| Compound | Space group | System | Method | Remark | Result |
|---|---|---|---|---|---|
| rhombohedral ruthenium iridium oxide (RuIr$_3$O$_8$) | R$\bar{3}$, rhombohedral | neutral ruthenium-on-iridium antisite defect, simulation box of 24 atoms | AM05 | - | electronic DOS in a window of about ±0.4 eV centered on the Fermi energy 0.592 states/eV per atom |
| orthorhombic intermetallic TaRu$_3$Co$_2$Al$_4$ | Amm2, orthorhombic | neutral missing cobalt atom (next to 8 Al, 4 Co and 2 Ru), simulation box of 40 atoms | r²SCAN | doubtful | electronic DOS in a window of about ±0.4 eV centered on the Fermi energy 0.330 states/eV per atom; degree of spin polarisation around E$_F$ 8.46 %; total spin magnetic moment of the cell 1.414 μB; largest on-site spin moment 0.959 μB |
| tetragonal lanthanum platinum aluminum silicide (LaPt$_2$AlSi) | P4/nmm, tetragonal | neutral aluminum-on-platinum antisite defect (5-fold site), simulation box of 40 atoms | GGA-PBEsol | - | electronic DOS in a window of about ±0.4 eV centered on the Fermi energy 0.625 states/eV per atom |
| tetragonal manganese ruthenium germanide (MnRu$_4$Ge$_3$) | I4/mmm, tetragonal | aluminum-for-germanium substitution (14-fold site), sublattice concentration 1/12 | GGA-PBEsol | - | electronic DOS in a window of about ±0.4 eV centered on the Fermi energy 0.463 states/eV per atom; degree of spin polarisation around E$_F$ -0.54 %; total spin magnetic moment of the cell 0.124 μB; largest on-site spin moment 2.976 μB |
| orthorhombic iron nickel boride (Fe$_5$NiB$_6$) | Amm2, orthorhombic | neutral missing iron atom (site 1 of 3), simulation box of 36 atoms | BEEF-vdW | - | electronic DOS in a window of about ±0.4 eV centered on the Fermi energy 0.624 states/eV per atom; degree of spin polarisation around E$_F$ -34.41 %; total spin magnetic moment of the cell 11.66 μB; largest on-site spin moment 1.223 μB |
| hexagonal zirconium titanium tungsten silicide (Zr$_3$TiWSi$_3$) | P$\bar{6}$c2, hexagonal | neutral silicon self-interstitial, simulation box of 32 atoms | GGA-PBEsol | - | electronic DOS in a window of about ±0.4 eV centered on the Fermi energy 0.525 states/eV per atom |
| monoclinic tantalum palladium selenide (Ta$_2$PdSe$_6$) | C2/m, monoclinic | bismuth-for-selenium substitution (site 2 of 3), sublattice concentration 1/18 | MS0 | - | electronic DOS in a window of about ±0.4 eV centered on the Fermi energy 0.267 states/eV per atom |
| Ir3Co5Ni2 | P3m1 | Au substituting for Ir (next to 9 Ir and 3 Ni), 16.7% Au | GGA-PBEsol | - | electronic DOS in a window of about ±0.4 eV centered on the Fermi energy 1.163 states/eV per atom; largest on-site spin moment 1.819 μB |
| tetragonal intermetallic NbRh$_3$In$_2$ | P4/mmm, tetragonal | - | LDA | - | electronic DOS in a window of about ±0.4 eV centered on the Fermi energy 0.566 states/eV per atom |
| monoclinic tantalum molybdenum carbide (Ta$_2$Mo$_4$C$_3$) | C2/m, monoclinic | neutral missing carbon atom (next to 2 Mo and 4 Ta), simulation box of 27 atoms | rMS-RPBEl | - | electronic DOS in a window of about ±0.4 eV centered on the Fermi energy 0.520 states/eV per atom |
| triclinic intermetallic Ag$_7$Al | P$\bar{1}$, triclinic | - | LDA | - | electronic DOS in a window of about ±0.4 eV centered on the Fermi energy 0.274 states/eV per atom |
| hexagonal niobium palladium germanide (NbPdGe) | P$\bar{6}$2m, hexagonal | neutral niobium-on-palladium antisite defect, simulation box of 27 atoms | optB88-vdW | - | electronic DOS in a window of about ±0.4 eV centered on the Fermi energy 0.654 states/eV per atom |
| triclinic CuWO4 | P-1 | Nb substituting for Cu, 1 in 4 | GGA-PBEsol | not the ground state | electronic DOS in a window of about ±0.4 eV centered on the Fermi energy 0.308 states/eV per atom; total spin magnetic moment of the cell 0.000 μB; largest on-site spin moment 0.000 μB |
| SrCaPt2SiGe5 | Amm2 | - | r²SCAN | - | electronic DOS in a window of about ±0.4 eV centered on the Fermi energy 0.307 states/eV per atom; excess enthalpy over a mechanical mixture of Amm2 Sr$_2$Pt$_2$SiGe$_5$ and Amm2 Ca$_2$Pt$_2$SiGe$_5$ 0.575 meV atom⁻¹ |
| monoclinic intermetallic La$_2$Ag$_2$Sn$_3$ | P2$_1$/m, monoclinic | - | r²SCAN | - | electronic DOS in a window of about ±0.4 eV centered on the Fermi energy 0.305 states/eV per atom |
| orthorhombic palladium gold indium antimonide (PdAu$_5$InSb) | Amm2, orthorhombic | - | r²SCAN | - | electronic DOS in a window of about ±0.4 eV centered on the Fermi energy 0.302 states/eV per atom; Voigt–Reuss–Hill shear modulus 12.49 GPa; VRH Young's modulus 36.19 GPa; max. Γ phonon freq. (computed cell) 146.7 cm⁻¹; excess enthalpy over a mechanical mixture of P$\bar{6}$m2 Pd$_6$InSb and P$\bar{6}$m2 Au$_6$InSb -11.91 meV atom⁻¹; ν$_{VRH}$ 0.449 |
| monoclinic silver copper oxide (AgCu$_2$O$_4$) | C2/c, monoclinic | zinc-for-copper substitution, sublattice concentration 1/8 | HISS+SOC | - | electronic DOS in a window of about ±0.4 eV centered on the Fermi energy 0.225 states/eV per atom |
| orthorhombic lutetium scandium manganese carbide (LuScMn$_4$C$_4$) | F222, orthorhombic | - | GGA-PBEsol | - | electronic DOS in a window of about ±0.4 eV centered on the Fermi energy 0.711 states/eV per atom |
| trigonal yttrium ruthenium gallium germanide (Y$_3$RuGa$_3$Ge$_2$) | P31m, trigonal | - | optB88-vdW | - | electronic DOS in a window of about ±0.4 eV centered on the Fermi energy 0.361 states/eV per atom |
| WC-type HfS | P$\bar{6}$m2, hexagonal | - | r²SCAN | - | electronic DOS in a window of about ±0.4 eV centered on the Fermi energy 0.098 states/eV per atom |
| TaPdCu4 | F-43m | - | TM | - | electronic DOS in a window of about ±0.4 eV centered on the Fermi energy 0.462 states/eV per atom |
| Nb3Ir | Pm-3n | Ta substituting for Nb, 1 in 24 | BEEF-vdW | - | electronic DOS in a window of about ±0.4 eV centered on the Fermi energy 0.771 states/eV per atom |
| tetragonal intermetallic TiPd$_4$ | I4/m, tetragonal | neutral missing titanium atom, simulation box of 30 atoms | r²SCAN | - | electronic DOS in a window of about ±0.4 eV centered on the Fermi energy 0.773 states/eV per atom |
| tetragonal intermetallic CaMg$_8$ | I4/mmm, tetragonal | lithium-for-magnesium substitution (next to 1 Ca and 11 Mg), sublattice concentration 1/24 | optB86b-vdW | - | electronic DOS in a window of about ±0.4 eV centered on the Fermi energy 0.492 states/eV per atom |